Calculated properties

Q: What does PBEsol ΔSCF on r2SCAN+rVV10 geometries give for a C atom (in C6H23HfN6Ti; bonded to 3 H and N; one of 6 alike) of the adsorbed product of the step Hf-N-H* + Ti(NMe2)4 → Hf-N-Ti(NMe2)3* + HNMe2 (earlier: HfCl4 binds at N-H and loses Cl as HCl, then NH3 replaces the grafted group's Cl with NH2, releasing HCl (three times)) on β-Si3N4(0001) with 6.0 NH2 and 6.0 NH per nm² (coverage 0.67 per nm²) (remark: not checked against measurements; the product may have lower forms)?
A: The C 1s core-level shift (CLS) referenced to C bonded to 3 H and N in a free Ti(NMe2)4 molecule is -1.87 eV.

Task: estimate the LAK on r2SCAN geometries result for an O atom (bonded to 1 In and 2 Ga; 3.08 Å from the defect) at an O vacancy (charge 0; the missing O was bonded to 1 In, 1 Ga and 1 Zn; nearest metals In at 1.7 Å, Zn at 2.0 Å, Ga at 2.1 Å, Zn at 2.8 Å and Ga at 3.1 Å) in amorphous InGaZnO4 cooled from the melt at 3 K/ps (remark: such values missed their lab check; a learned potential made the glass; it may ionize in a larger cell).
Answer: ¹⁷O quadrupolar coupling constant C_Q 4.27 MHz

Task: estimate the LAK on r2SCAN geometries result for an O atom (bonded to 2 In and 2 Ga at 1.89 to 2.23 Å) in amorphous oxide of In and Ga in the atomic ratio 2:1 (undefected host, quenched structure no. 2) (remark: such values missed their lab check; a learned potential made the glass).
Answer: ¹⁷O quadrupolar coupling constant C_Q -1.44 MHz

Task: estimate the r2SCAN result for an O atom (of a hydroxyl; neighbours In at 2.09 Å (which has 6 O), In at 2.15 Å (6 O); H at 1.002 Å; 1.0 Å from the defect) at interstitial H (charge +1; as a hydroxyl; nearest metals In at 2.5 Å, In at 2.5 Å, In at 3.0 Å, In at 3.0 Å and In at 3.0 Å) in amorphous oxide with a metal composition of In:Ga:Zn = 5:1:3 (remark: such values missed their lab check; a learned potential made the glass).
Answer: ¹⁷O quadrupolar coupling constant C_Q 5.32 MHz and electric field gradient asymmetry parameter 0.60

Task: estimate the r2SCAN-D4/SMD//B3LYP-D4 with 12 explicit outer waters result for the reaction [Hf(OH)4(H2O)2] + C2H6O2 ⇌ [Hf(C2H5O2)(OH)3(H2O)] + 2 H2O in aqueous solution (ligand, in any protonation state: ethylene glycol) (remark: not checked against measurements, and ωB97M-V/SMD's mean absolute error on binding constants is 1.8 log units).
Answer: base-10 logarithm of the equilibrium constant at 25 °C 2.2

Task: estimate the r2SCAN + one-dimensional multiphonon theory with HSE06 coupling result for Ga on N's site in wurtzite GaN (P63mc) (net spin 2 μB at charge 0 and 1 μB at charge -1) (remark: other routes probably dominate; such values missed their lab check badly, and real capture can be far faster).
Answer: electron trapping cross-section at room temperature, direct multiphonon mechanism, trap charge 0 before capture 2.9e-17 cm²

Q: What does DD-RSH-CAM give for Sr on Si's site in α-quartz SiO2 (P3221) (remark: this charge state isn't settled)?
A: The d_NN(Sr–O) at q = +4 is 2.38 Å, the off-center distance of the Sr dopant, charge state +4 is 2.32 Å, the d_NN(Sr–O) at q = +3 is 2.16 Å, the off-center distance of the Sr dopant, charge state +3 is 1.92 Å, the d_NN(Sr–O) at q = +1 is 2.22 Å and the off-center distance of the Sr dopant, charge state +1 is 1.71 Å.

Q: What does CCSD(T)//ωB97X-D3(BJ) give for gaseous SiHCl3 (name: trichlorosilane (TCS)) (remark: not checked against measurements)?
A: The E(neutral) − E(anion) at the anion's equilibrium geometry is 2.62 eV.

Q: What does HSE06 give for a Zn_{i} center in ordered Sc0.125Al0.875N (Cm) (ordered alloy) (remark: a charge may not be stable; a lower state may be missing; this method missed its lab check)?
A: The lowest stable charge state is -2 e.

Q: What does r2SCAN+rVV10 give for adsorbed N atom on amorphous Al2O3 (7.2 OH/nm²) (areal density of adsorbates: 0.90 nm⁻²) (remark: one small patch, and a learned potential made the glass; the surface is metastable, as it has a lower form; at best metastable, as a reacted form is lower in r2SCAN+rVV10; a bond of the surface opens)?
A: The Bader charge on the adsorbate (net, positive for electron loss) is -0.93 e, the ΔE_vac on adsorption is 0.26 eV and the magnitude of the net Hirshfeld spin moment on the adsorbate is 0.53 Bohr magnetons.

Task: estimate the ωB97X-D3(BJ) result for gaseous MoCpH(CO) (name: carbonyl(cyclopentadienyl)hydridomolybdenum).
Answer: Mo Hirshfeld charge 0.42 e, Hirshfeld charge of the cyclopentadienyl ligand -0.07 e, Hirshfeld charge of the monatomic H ligand on the Mo center -0.12 e and Hirshfeld charge on the CO ligand -0.23 e

Task: estimate the r2SCAN+rVV10 result for WCl5 adsorbed on a full inhibitor layer of aniline (bound by aniline → C6H6N* + ½ H2; 4.5 per nm²), less one molecule per cell, on clean TiN(100) surface (1.78 nm² surface unit cell) (remark: not checked against measurements; the adsorbed precursor is ionized, so this holds only at about one per cell).
Answer: energy of molecular adsorption, with negative values meaning bound -1.09 eV

Task: estimate the DD-r2SCAN result for Sn on Ge's site next to interstitial H in diamond-cubic Ge (Fd-3m) (net spin 0 μB at charge +1 and 1 μB at charge 0, in a metastable form at charge +1) (remark: one charge is never the lowest (negative U); the pair isn't bound at some charges; one charge would lose its carrier to a band; the carrier changes its orbital on the way; such barriers missed their lab check, and real ones can be far lower).
Answer: classical activation energy for hole capture at charge 0, from the CC diagram 0.14 eV and hole capture barrier from Marcus theory (initial charge state 0) 0.16 eV

Q: What does harmonic transition-state theory on optB88-vdW//rev-vdW-DF2 give for the reaction MoH2(EtCp)2* + H* → MoH2(EtCp)* + EtCpH* on Mo(110) (EtCpH: 1-ethylcyclopentadiene) (remark: the same calculation in rev-vdW-DF2 missed its lab check on barriers; a much lower path may exist; only an estimate, as no saddle converged)?
A: The base-10 logarithm of the per-site forward rate constant in s⁻¹ at 200 °C and unit coverages is -11.5, the base-10 logarithm of the per-site forward rate constant in s⁻¹ at 300 °C and unit coverages is -7.1, the base-10 logarithm of the per-site forward rate constant in s⁻¹ at 400 °C and unit coverages is -4.1 and the log10(k_rev/s⁻¹) at 300 °C, per site at unit coverages is -4.0.

Q: What does r2SCAN+rVV10//rev-vdW-DF2 give for the surface reaction SiClCH2CHCH2_ads → CH2CHCH2_ads + SiCl_ads on NiSi2(111), Si termination (remark: not checked against measurements)?
A: The ΔE of reaction with adsorbates at infinite separation is 0.57 eV.

Task: estimate the r2SCAN result for an In atom (bonded to 5 O and 1 H; to 5 O without the defect; 2.07 Å from the defect) at interstitial H (charge -1; as H on metal; nearest metals In at 1.8 Å, In at 2.1 Å, In at 3.1 Å, In at 3.5 Å and In at 3.7 Å) in amorphous oxide of In and Ga in the atomic ratio 3:1 (remark: such values missed their lab check, which had only other elements; a learned potential made the glass; usually not the lowest form at this charge).
Answer: ¹¹⁵In nuclear quadrupole coupling constant (C_Q) -138 MHz and electric field gradient asymmetry parameter 0.74

Task: estimate the r2SCAN result for an O atom (bonded to 1 In and 3 Ga; to 1 In and 2 Ga without the defect; 2.07 Å from the defect) at an O vacancy holding one H (charge -1; as H on metal; the missing O was bonded to 3 Ga; nearest metals Ga at 2.1 Å, Ga at 2.2 Å, Ga at 2.3 Å, Ga at 3.1 Å and Ga at 3.7 Å) in amorphous In-Ga oxide (In:Ga = 1:5) (remark: such values missed their lab check; a learned potential made the glass; metals trap two of the electrons, and in HSE06 such forms are almost never as stable as charge +1; includes a lasting rearrangement of the glass; the sign means little, as η is near 1).
Answer: ¹⁷O quadrupolar coupling constant C_Q 1.88 MHz and electric field gradient asymmetry parameter 0.98

Q: What does r2SCAN molecular dynamics give for one impact of a neutral 8 eV He atom on bare W(100) (incident along the normal, on a line that passes 1.16 Å from W at the top and 1.63 Å from W at the top, slab at 0 K, depths below the host's highest atom, negative above it) (remark: one trajectory, not a mean)?
A: The E_kin,slab(t = 23.8 fs) is 0.65 eV, the E_kin,slab(t = 28.3 fs) is 0.78 eV, the E_kin,slab(t = 32.1 fs) is 0.79 eV, the E_kin,slab(t = 35.7 fs) is 0.77 eV, the E_kin,slab(t = 39.2 fs) is 0.74 eV and the E_kin,slab(t = 42.7 fs) is 0.70 eV.

Q: What does ωB97X-D3(BJ) give for gaseous SnMe3(GeH3)⁻ (doublet, anion of: (germyl)trimethyltin) (remark: the ion is at best metastable)?
A: The shortest Sn–C bond length (central atom to ligand) is 2.186 Å, the max. central atom-ligand distance d(Sn-C) is 2.247 Å, the Sn–Ge interatomic distance is 2.807 Å, the min ∠C-Sn-C is 97 °, the maximum C–Sn–C valence angle is 100 ° and the smallest C–Sn–Ge valence angle is 98 °.

Task: estimate the harmonic transition-state theory on r2SCAN+rVV10//rev-vdW-DF2 result for the reaction Rh(cod)(Cp)* → Rh(cyclo[CH2CH2CHCHCH2CHCHCH])(Cp)* + H* on Rh(111) precovered with 3.8 NH per nm² (1.57 nm² cell, cod: 1,5-cyclooctadiene) (remark: the same calculation in rev-vdW-DF2 missed its lab check on clean surfaces' barriers; the slab's lower magnetic state isn't used; may be too fast, as any rise to the separated fragments isn't counted).
Answer: base-10 logarithm of the forward reaction rate constant in s⁻¹ at 200 °C 9.1, base-10 logarithm of the forward reaction rate constant in s⁻¹ at 300 °C 9.8 and base-10 logarithm of the forward reaction rate constant in s⁻¹ at 400 °C 10.4

Task: estimate the DD-RSH-CAM result for a Hf_{Ga} center in corundum-type Ga2O3.
Answer: d_NN(Hf–O) at q = +1 2.00 Å and off-center distance of the Hf dopant, charge state +1 0.03 Å

Q: What does PBEsol give for the band of the Si-P stretch of PH2 bonded to Si (mixed with the motion of the slab's own bonds; one mode per cell) at the reacting site after the step PH3(g) → PH2* + H* (at two bonded surface atoms (bare Si and bare Si)) on H-terminated Si(110) (apart from the reaction site) (1.3 nm² supercell) (remark: the product may have lower forms)?
A: The mean bond distance of the stretching bonds is 2.270 Å.

Q: What does transition-state theory on rev-vdW-DF2//r2SCAN+rVV10 give for the reaction HfCp2Cl2 → Hf(C5H5)2Cl* + Cl* (HfCp2Cl2 = dichlorobis(cyclopentadienyl)hafnium) on amorphous Ta2O5 surface with an OH density of 4.7 nm⁻² (A = 1.27 nm², P = 10 Pa) (remark: this method missed its lab check on sticking probabilities; one patch of a glass that a learned potential made; the slab has a lower form)?
A: The log10[k(250 °C)/s⁻¹] for the adsorbed precursor state reacting is 7.1.

Q: What does r2SCAN ΔSCF on r2SCAN+rVV10 geometries give for an Al atom (bonded to 2 C and Cl, and to Co of the surface) of intact adsorbed AlMe2Cl on clean CoSi2(111) with the surface stacking sequence Si/Co/Si (adsorbed at an areal density of 0.91/nm²) (remark: its lab check passed, but had no case like this; its calibration, in a metal, may not carry over; at best metastable, as a reacted form is lower)?
A: The Al 2p3/2 binding energy (referenced to the Fermi level, calibrated to one measured line) is 72.47 eV.